First-principles data

2H beta-GaSe, tin on the gallium site, substituted fraction x = 1/16 by PBE+D3(BJ) => unit-cell parameter a 3.801 angstrom, unit-cell edge length c 15.93 angstrom, average distance from the dopant site to its 4 nearest neighbors 2.642 angstrom, volume change per atom 0.929 %
PbCdSSe (R3m), (11-20) surface, 6.1 Å film by HSE06@PBE => calculated energy band gap 2.2 eV